Within HSE06 on r2SCAN geometries, an In atom (neighbours O at 2.02, 2.11, 2.20, 2.26 and 2.28 Å; nearest metal Zn at 2.96 Å; 2.24 Å from the defect) at an O vacancy with one H 2.1 Å away (charge 0; as H on metal; the missing O was bonded to 1 In, 1 Ga and 2 Zn; the metals nearest to the vacant site are Zn at 1.6 Å, Zn at 1.9 Å, In at 2.2 Å, Ga at 3.0 Å and Ga at 3.5 Å) in amorphous In-Ga-Zn oxide (In:Ga:Zn = 1:1:2) (remark: a learned potential made the glass; it may ionize in a larger cell; this form is never the stable one in HSE06) is found to have a spin-up minus spin-down s-electron count in the atomic PAW sphere of 0.008 electrons, a p-orbital spin population in the atom's PAW sphere of 0.011 electrons and a d-projected spin population within the atomic PAW sphere of 0.007 electrons.
Randomly distributed Ti_Ru substitutional defects in Ru in P6_3/mmc (6.2 defects per 100 lattice sites, static lattice, directionally averaged) was studied in PBEsol + Kubo-Greenwood, where its residual electrical resistivity equals 24.0 μΩ·cm and its residual electrical resistivity normalized by defect concentration equals 3.8 μΩ cm per % of sites.
Within ωB97M-V/C-PCM//B3LYP-D4, the aqueous cleavage of the Ge-N bond of GeF3-NHGe(OH)3 (a cluster model of the oxidised surface of a nitride of Ge) by HF (3 further explicit waters, etchant at 1 mol/L, associative path) (remark: this method missed its lab check) is found to have a relative Gibbs energy of intermediate 4 (adduct, 25 °C, separated reactants taken as zero) of -47.0 kJ/mol, a Gibbs free energy of the fifth transition state (Ge–N bond cleavage) relative to the separated reactants at 25 °C of -15.5 kJ/mol and a Gibbs free energy of the product complex relative to the separated reactants at 25 °C of -62.1 kJ/mol.
Within r2SCAN, an In atom (bonded to 5 O at 2.00 to 2.36 Å) in amorphous In-Ga-Zn oxide (In:Ga:Zn = 2:1:1) (defect-free, quenched sample 8) (remark: such values missed their lab check, which had only other elements; a learned potential made the glass) is found to have a ¹¹⁵In nuclear quadrupole coupling constant (C_Q) of -221 MHz and a quadrupolar asymmetry parameter η_Q of 0.58.